First-principles data

Task: estimate the rev-vdW-DF2//r²SCAN+rVV10 result for the ligand transfer F* + AlCl(CH3)2 → Cl* + AlF(CH3)2, which hands Cl to a top Al atom (originally bonded to 2 O and 2 F) on a-Al2O3 with 7.2 F/nm² (A = 1.11 nm² per surface cell) (remark: not checked against measurements; one patch of a glass that a learned potential made; the surface is metastable, as it has a lower form).
Answer: ΔE_ads before reaction (negative if bound) -1.71 eV, energy of the separated products relative to the separated reactants 0.00 eV, reaction energy from the separated reactants to the adsorbed products, before desorption -1.03 eV and desorption energy of the volatile product 1.03 eV

Q: What does DFT (r2SCAN) give for an O atom (bonded to 3 Ga and 1 Zn; 2.86 Å from the defect) at an O vacancy (charge 0; the missing O was bonded to 2 In and 1 Ga; nearest metals In at 1.7 Å, In at 1.8 Å, Ga at 2.2 Å, Ga at 2.9 Å and In at 3.4 Å) in amorphous InGaZnO4 of low density (5.24 g/cm³) (remark: not checked against measurements; a learned potential made the glass; with the core hole its sign may differ)?
A: The initial-state contribution to the O 1s binding energy shift from the average over O atoms in the defect-free film is 0.66 eV and the change in the atom's initial-state O 1s binding energy on introducing the defect is -0.22 eV.

Task: estimate the DFT-PBEsol result for a lone Ir adatom at a step of Cu(100) whose edge runs along a close-packed row (remark: the adatom is metastable, as it's lower once it enters or rearranges the surface).
Answer: E_step − E_terrace (adatom at the lower step edge) -0.665 eV

Task: estimate the rev-vdW-DF2 result for the band of the rock of CH3 bonded to Si (mixed with the antisymmetric Si-C stretch of CH3 bonded to Si; the 2nd highest in wavenumber of 3 such; 2 modes per cell) at the reacting site after the step O-H* + SiMe3(NMe2) → O-SiMe3* + HNMe2 on dried amorphous SiO2, with strained, exposed Si and 1.4 free OH per nm² (1.5 nm² cell) (remark: not checked against measurements; one small patch, and a learned potential made the glass; the product may have lower forms).
Answer: IIR per cell (E ⊥ surface) 14 km/mol

Q: What does r²SCAN+rVV10 give for w-AlN:La with La at 16.7% of cation sites, filling adjacent (0001) cation layers successively (Al40La8N48 supercell, zero stress)?
A: The effective coordination number of aluminum is 3.9, the mean Al bond length is 1.919 Å, the effective coordination number of lanthanum is 3.7, the mean La bond length is 2.258 Å, the effective coordination number of nitrogen is 3.6 and the mean N bond length is 1.937 Å.

Task: estimate the PBEsol ΔSCF on r²SCAN+rVV10 geometries result for a surface Mo atom (bonded to H and 10 Mo; level with the adsorbate-free surface's top heavy atom; one of 3 alike) beside reacted trisilylamine (split into H7NSi3 (on Mo) and 2 × H (on Mo)) on clean Mo(110) (areal coverage of 0.89 per square nanometer) (remark: its lab check passed, but had no case like this; other products may be lower).
Answer: EB(Mo 3d5/2) (EF = 0, calibrated to one experimental line) 227.71 eV and Mo 3d5/2 core-level shift with respect to the substrate line -0.19 eV

Q: What does LAK on r²SCAN geometries give for an O atom (bonded to 2 In, 1 Ga and 1 Zn; 2.96 Å from the defect) at interstitial H (charge -1; as a hydroxyl; nearest metals Ga at 2.3 Å, In at 2.4 Å, Zn at 2.7 Å, In at 2.7 Å and Zn at 2.8 Å) in amorphous mixed oxide of indium, gallium and zinc in the atomic proportions 2:1:2 (remark: such values missed their lab check; a learned potential made the glass; it may ionize in a larger cell; metals trap two of the electrons, and in HSE06 such forms are almost never as stable as charge +1)?
A: The electric quadrupole coupling constant C_Q of the O-17 nucleus is -1.69 MHz.

Q: What does r²SCAN+rVV10 give for a shorted capacitor of wurtzite AlN (0001) between Si-ended NiSi2(111) electrodes (8 cation planes thick, fluorite-type NiSi2 strained to fit the film, abrupt single-domain model, at the interface that the polarization points away from) (remark: not checked against measurements; the electrode is strained by up to 5.8%; an electrode reconstructed)?
A: The Al(film)–Si(electrode) contacts per unit interface area is 9.0 per nm², the min. contact length (film Al to electrode Si) is 2.71 Å and the average Al–Si contact length (Al in the film, Si in the electrode) is 2.74 Å.

Q: What does scalar-relativistic Hartree-Fock give for an isolated neutral Tc–Ru atom pair (lowest electronic state found, relative to the separated-atom limit) (remark: not checked against measurements)?
A: The pair potential V(r) at r = 0.7 Å is 919.6 eV, the pair potential V(r) at r = 0.8 Å is 537.1 eV, the pair potential V(r) at r = 0.9 Å is 313.2 eV, the pair potential V(r) at r = 1 Å is 186.4 eV, the pair potential V(r) at r = 1.1 Å is 112.2 eV and the pair potential V(r) at r = 1.2 Å is 68.13 eV.

Task: estimate the PBE0-D3(BJ)//ωB97X-D3(BJ) result for the gas-phase reaction Ru(EtCp)(dmpd) + Si(NH2)4 → Ru(NHSi(NH2)3)(EtCp) + Hdmpd (second reactant: a molecular model of an amino group; surface modeled: silicon nitride; Hdmpd: 2,4-dimethyl-1,3-pentadiene, dmpd: 2,4-dimethylpentadienyl) (remark: not checked against measurements; the saddle lies below the separated products).
Answer: 298 K activation enthalpy for the singlet channel measured from the separated-reactant asymptote 86.5 kJ mol⁻¹

Q: What does harmonic transition-state theory on optB88-vdW//rev-vdW-DF2 give for the surface step CH2C(O)CHCHCHC* + O* → CH2C(O)CCHCHC* + OH* on the (211) face of rhodium (remark: the same calculation in rev-vdW-DF2 missed its lab check on barriers)?
A: The 200 °C forward rate constant per site at unit coverages, log10(k/s⁻¹) is 1.8, the 300 °C forward rate constant per site at unit coverages, log10(k/s⁻¹) is 3.8, the 400 °C forward rate constant per site at unit coverages, log10(k/s⁻¹) is 5.1 and the lg(k_rev/s⁻¹) at 300 °C, site-normalised, unit coverages is 0.4.

Task: estimate the DFT (r2SCAN) result for Ti segregated at the Σ7 (21-30)[0001] symmetric tilt grain boundary in hcp Ru (A = 0.61 nm² per solute) (remark: not checked against measurements; the host has moments that may be an artifact).
Answer: E_seg^FS (substitutional site in bulk Ru → most stable site on either fracture surface, negative = bound) -0.92 eV

Task: estimate the HSE06 + Boltzmann transport with a constant mean free path result for hexagonal ordered ZrSb0.5P0.5 (space group P63/mmc) (r2SCAN lattice parameters and atomic positions) (remark: the same calculation in r2SCAN missed its lab check).
Answer: low-field ordinary Hall constant at 295 K for a field applied along the a direction (positive if hole-like) -17.5 ×10⁻¹⁰ m³/C, low-field ordinary Hall coefficient RH at 295 K for B ∥ c -6.96 ×10⁻¹⁰ m³/C and directional mean of the ordinary Hall coefficient for ωcτ ≪ 1 at 295 K (RH < 0 for electrons) -14.0 ×10⁻¹⁰ m³/C

Q: What does RPBE on rescaled r²SCAN geometries give for the N-O interstitial pair in tetragonal copper dialuminide (space group I4/mcm) (θ phase, 96-site supercell, N–O distance 4.93 Å, no common host neighbours, N coordinated by 4 Al and O by 4 Al) (remark: not checked against measurements)?
A: The Eb (positive if bound) is -0.014 eV.

Q: What does TASK give for an N vacancy near the interface of SiO2 on Si3N4 (3.1 Å into the amorphous Si3N4 from interface 1, at a site bonded to 3 Si) (remark: one site in one model; the same calculation in HSE06 missed its lab check)?
A: The Fermi level above the amorphous Si3N4 VBM at which charge states +1 and 0 have equal formation energy is 1.39 eV and the Fermi level above the amorphous Si3N4 VBM at which charge states 0 and -1 have equal formation energy is 2.31 eV.

Q: What does ωB97M-V//PBE0-D3(BJ) give for gaseous Cr(CO)5(PH3)?
A: The multiplicity (2S + 1) of the ground state is 1.

Q: What does LAK on r²SCAN geometries give for a Ga atom (bonded to 4 O at 1.83 to 1.86 Å) in amorphous mixed oxide of indium, gallium and zinc in the atomic proportions 3:1:1 (pristine structure from quench run 2) (remark: such values missed their lab check; a learned potential made the glass)?
A: The nuclear quadrupole coupling constant C_Q of ⁷¹Ga is 15.2 MHz.

Task: estimate the DD-PBE0 on HSE06 geometries result for a pair made of an interstitial F atom and a B substitutional on C in 4H-silicon carbide (4H polytype, charge +1, spin 1/2, on the quasi-cubic site of C, about Cs symmetry, nucleus: C with 4 Si at 1.87 to 1.92 Å, 3.15 Å from the atom with the most spin, mean of 2 alike).
Answer: isotropic ¹³C hyperfine coupling constant 2.36 MHz, dipolar ¹³C hyperfine coupling constant T (A∥ = a_iso + 2T) 3.78 MHz and Voronoi atomic spin population ρ 0.031 electrons

Q: What does PBE0-D3(BJ)//ωB97X-D3(BJ) give for the gas-phase silylation MoOCl4 + SiH2Cl2 → MoO(SiHCl2)Cl3 + HCl (remark: not checked against measurements)?
A: The heat of reaction ΔH at 298 K is 21.0 kJ mol⁻¹.

Task: estimate the B2GP-PLYP-D3(BJ)//ωB97X-D3(BJ) result for the gas-phase dissociation La(SMe)3 → La(SMe)2 + SMe (remark: not checked against measurements).
Answer: ΔE_diss(0 K) 3.90 eV

Task: estimate the rev-vdW-DF2 result for the elementary step SiHF2* → SiF2* + H* at the Ni/Si-terminated (111) surface of NiSi (remark: not checked against measurements).
Answer: ΔE of reaction with adsorbates at infinite separation -0.52 eV

Q: What does detailed balance with unit sticking on r²SCAN+rVV10//rev-vdW-DF2 give for Si2H6 adsorbed on Si-terminated MnP-type RhSi(011) (axes b < a < c) (remark: the same calculation in rev-vdW-DF2 missed its lab check on binding energies; some starts fell apart, so it may be short-lived)?
A: The log10 of the desorption rate constant in s⁻¹ at 200 °C is 6.1, the log10 of the desorption rate constant in s⁻¹ at 300 °C is 8.1 and the log10 of the desorption rate constant in s⁻¹ at 400 °C is 9.4.

Q: What does r²SCAN with a full core hole give for an O atom (neighbours Ga at 1.85 Å (which has 4 O), In at 2.09 Å (6 O), In at 2.11 Å (6 O)) in amorphous In-Ga-Zn oxide (In:Ga:Zn = 2:2:1) (defect-free, quenched sample 4, 1 eV broadening, energy scale calibrated to ZnO's measured peak) (remark: such values missed their lab check; a learned potential made the glass)?
A: The position of the 5th of 5 absorption peaks at the O K edge is 546.2 eV.

Q: What does PBE0-D3(BJ)//ωB97X-D3(BJ) give for electron-impact ion-pair formation from gas-phase WSCl giving WS⁺ and Cl⁻ (remark: not checked against measurements)?
A: The thermodynamic threshold (T = 0 K) is 8.71 eV.

Q: What does ωB97M-V//ωB97X-D3(BJ) give for the oxidative addition of CH3CH2I to Rh(acac)(CO) to form Rh(C2H5)(acac)I(CO) in the gas phase (acac: acetylacetonate) (remark: this method missed its lab check on activation energies; backside and radical paths weren't searched)?
A: The 298 K activation enthalpy for the singlet channel measured from the separated-reactant asymptote is -27.7 kJ mol⁻¹.

Task: estimate the rev-vdW-DF2 result for CH3CH(CH3)NCHCH3 adsorbed on the Si-terminated CoSi2(111) surface (remark: this method missed its lab check on binding energies).
Answer: harmonic-oscillator adsorption free energy at 10 Pa, 200 °C 0.26 eV, harmonic-oscillator adsorption free energy at 10 Pa, 300 °C 0.56 eV and harmonic-oscillator adsorption free energy at 10 Pa, 400 °C 0.86 eV

Task: estimate the r²SCAN molecular dynamics result for the recoil ejection of Se from the surface of two-dimensional WSe2 monolayer (kick 25° from the outward normal at a random open azimuth to the Se atom, which has 3 Se-W bonds to the surface and is outermost, 1.51 nm² cell at 0 K, one trajectory after a recoil of 6.472 eV).
Answer: mag. moment on the Se (atomic spheres, 14.73 fs) 0.00 μ_B, mag. moment on the Se (atomic spheres, 34.99 fs) 0.00 μ_B, mag. moment on the Se (atomic spheres, 59.7 fs) 0.10 μ_B, mag. moment on the Se (atomic spheres, 100.56 fs) 0.93 μ_B, mag. moment on the Se (atomic spheres, 142.56 fs) 1.02 μ_B and mag. moment on the Se (atomic spheres, 190.56 fs) 1.07 μ_B

Task: estimate the a collision-limit estimate on CCSD(T)//PBE0-D3(BJ) result for the gas-phase reaction Ga(NH2)(NMe2)2 → Ga(NH2)(NMe2) + NMe2 (remark: not checked against measurements).
Answer: log₁₀ of the upper-bound high-pressure-limit rate coefficient in s⁻¹ at 200 °C -15.2, log₁₀ of the upper-bound high-pressure-limit rate coefficient in s⁻¹ at 300 °C -9.1 and log₁₀ of the upper-bound high-pressure-limit rate coefficient in s⁻¹ at 400 °C -4.8

Q: What does DD-PBE0 on HSE06 geometries give for a pair made of an interstitial F atom and substitutional Zn in diamond cubic silicon (charge 0, spin 1/2, about Cs symmetry, nucleus: Si with 3 Si at 2.32 to 2.34 Å and 1 Zn at 2.51 Å, with the most spin) (remark: the isotropic part lacks core polarization)?
A: The isotropic hyperfine constant a(²⁹Si) is -69.9 MHz and the axial component b of the ²⁹Si hyperfine tensor (A∥ = a + 2b) is -36.9 MHz.

Task: estimate the RPBE result for OH(ads) on TiN(111) with NH termination, one NH on every next nitrogen lattice site (molecular adsorption, coverage 1.08 nm⁻²) (remark: not checked against measurements; an idealized termination; a bond of the surface opens).
Answer: adsorption energy, negative when adsorption is favourable -2.85 eV

Q: What does harmonic transition-state theory on r²SCAN+rVV10//rev-vdW-DF2 give for the reaction CH3CHC* → CH2CHC* + H* on Si-terminated hexagonal MoSi2(10-11) (remark: the same calculation in rev-vdW-DF2 missed its lab check on barriers; the surface itself rearranges)?
A: The base-10 logarithm of the forward reaction rate constant in s⁻¹ at 200 °C is -1.2, the base-10 logarithm of the forward reaction rate constant in s⁻¹ at 300 °C is 1.3, the base-10 logarithm of the forward reaction rate constant in s⁻¹ at 400 °C is 3.0 and the lg(k_rev/s⁻¹) at 300 °C, site-normalised, unit coverages is 1.0.

Task: estimate the r²SCAN ΔSCF on HSE06 geometries result for an Al atom (bonded to 5 O at 1.78 to 1.97 Å; 1.7 Å from the defect's centre; 3.0 Å into the amorphous Al2O3 from the interface) at an O vacancy (charge +2; 3.1 Å into the amorphous Al2O3 from the interface) in a stack of a-ZrO2/a-Al2O3 stack (remark: atoms' shifts narrowly missed their lab check; one small model of the interface; includes a wider rearrangement of the stack; atoms move off their sites; the defect has rebonded away from its first site; the frozen core made Al's shifts 12% off in test molecules).
Answer: Al 2p binding energy shift relative to the average inside the defect-free amorphous Al2O3 0.96 eV